Simulation summary

A substrate-free layer, 0.23 nm thick, parallel to the (100) plane of HfN (Fm-3m, #225) (1 monolayer) was studied in DFT-r2SCAN (remark: not checked against measurements; magnetic here, unlike the bulk, perhaps spuriously), where its energy per atom relative to the bulk crystal at 0 K equals 1.205 eV per atom and its surface excess energy based on nominal area at 0 K equals 1.90 J m⁻². reaction of adsorbed Co(tmeda)Cl<sub>2</sub> with adsorbed Al to give adsorbed Co(tmeda)Cl and adsorbed AlCl on Co(0001) (tmeda: tetramethylethylenediamine) was studied in harmonic transition-state theory on rev-vdW-DF2 (remark: this method missed its lab check on barriers; a pose with a barely broken bond is lower; only an estimate, as no saddle converged), where its log10(k<sub>rev</sub>/s⁻¹) at 300 °C, per site at unit coverages equals 7.8. the aqueous cleavage of the Si-O bond of Si(OSiH3)(CH3)2-OSiH3 (a cluster model of a low-k organosilicate) by HF2⁻ with NH4⁺ (3 further explicit waters, etchant at 1 mol/L, its parts already together, an alternative to the lowest path found, associative path) was studied in PBE0-D3(BJ)/SMD//B3LYP-D4 (remark: this method missed its lab check), where its Gibbs free energy barrier at 25 °C (largest rise from the reactants or any preceding minimum) equals 88.9 kJ/mol. substitutional P on the Si site with added H near the SiO<sub>2</sub>/4H-SiC{0001} interface (interface 1 (SiO<sub>2</sub> on the silicon face, (0001), of 4H-SiC), 3.2 Å into the 4H-SiC) was studied in DFT-r2SCAN (remark: one site in one model; a metastable level in HSE06; the same calculation in HSE06 missed its lab check), where its thermodynamic transition level ε(+1/0) relative to the 4H-SiC valence band maximum equals 1.10 eV. initially bare diamond(100), with symmetric dimers (2×1), after adsorbing 1.0 HCl per nm² (1.01 nm² cell) was studied in r2SCAN+rVV10 (remark: r2SCAN+rVV10's magnetism here may be an artefact), where its mean Bader charge of added Cl bonded to 1 C equals -0.25 e and its mean Cl-C bond length for added Cl bonded to 1 C equals 1.783 angstrom. Within DD-PBE0 on HSE06 geometries, iridium replacing silicon (IrSi) in beta-Si<sub>3</sub>N<sub>4</sub> (P6<sub>3</sub>/m, #176) (charge -1, spin 1, about Cs symmetry, nucleus: Si with 4 N at 1.67 to 1.79 Å, 2.8 Å from the atom with the most spin) (remark: the ground state is unsure) is found to have a Voronoi atomic spin population ρ of 0.004 electrons. the reaction H2O2* → 2 OH* on Ir(111) precovered with 1.9 hfac per nm² (1.61 nm² cell, hfac: hexafluoroacetylacetonate) was studied in harmonic transition-state theory on r2SCAN+rVV10//rev-vdW-DF2 (remark: the same calculation in rev-vdW-DF2 missed its lab check on clean surfaces' barriers; an adsorbed state may be short-lived; the saddle has no imaginary mode on a rigid slab; the saddle is mainly another motion than the bond's breaking), where its log10 k<sub>fwd</sub> (s⁻¹) at 200 °C equals 12.5, its log10 k<sub>fwd</sub> (s⁻¹) at 300 °C equals 12.5 and its log10 k<sub>fwd</sub> (s⁻¹) at 400 °C equals 12.4. Within DD-PBE0, a-InGaZnO (In:Ga:Zn = 4:1:1) with one O atom replaced by F (O site, d(O–In) = 2.05, 2.18, 2.26, 2.46 Å in the pristine structure) (remark: a learned potential made the glass; not checked against measurements; one site in one model) is found to have a ΔE<sub>rxn</sub> of O vacancy filling (½F<sub>2</sub> reference, charge +2 → +1, E<sub>F</sub> = E<sub>C</sub>, negative when favored) of -3.88 eV.